1. cubic Y2O3 (Ia-3), Ca on Y's site next to F on O's site, charge -1, spin 1/2, on the Y site with 6 O at a mean 2.28 Å, about C1 symmetry, nucleus: Y with 6 O at 2.27 to 2.34 Å, 3.83 Å from the atom with the most spin: r2SCAN on HSE06 geometries net spin on the atom (in its Voronoi cell) 0.116 electrons
2. (CH3)3CNH2* dissociation to (CH3)3CNH* + H* on CH2CHCH2/Mo(110) with 2.7 CH2CHCH2 species/nm², supercell area of 1.12 nm²: r2SCAN+rVV10//rev-vdW-DF2 (remark: the same calculation in rev-vdW-DF2 missed its lab check on clean surfaces' barriers; the barrier may be too high, as the path starts above the reactants' lowest state; any barrier to entering the layer is left out) energy of the transition state relative to the gas-phase reactant -0.08 eV